Computed values

Calculations on PdSi in Pnma, No. 62 with RPBE on rescaled r2SCAN geometries (remark: not checked against measurements) yield a bulk ballistic conductance per area at 300 K (along [100]) of 0.581 ×10¹⁵ S/m².